Simulation summary

| Formula | Space group | Method | Remark | Result |
|---|---|---|---|---|
| LiCe2HO3 | Immm | r2SCAN | - | calculated density 6.68 g/cm^3; energy above the convex hull of competing phases 2 meV per atom; cohesive energy (E_coh) 5.65 eV/atom |
| ScLuS3 | R3c | the Bethe-Salpeter equation (on r2SCAN's bands) | - | BSE-calculated electron–hole binding energy of the lowest-lying spin-singlet exciton 0.211 eV; first bright exciton energy above S_1 0.000 meV; total oscillator strength density of the lowest-lying bright exciton 0.74 per nm³; f_osc (first bright exciton, optimal polarization) 2.2 per nm³; E(S_1) − E(T_1) 32.9 meV |
| YSF | P63/mmc | r2SCAN with independent particles and HSE06's gap, where absorption reaches 1 per μm | by direct transitions alone, 0.79 eV above the indirect gap | absorption onset (α = 1 μm⁻¹) 4.37 eV |
| RuAs2O6 | P-31m | r2SCAN | without LO-TO splitting | maximum zone-center phonon frequency (no LO-TO splitting) 748 cm-1 |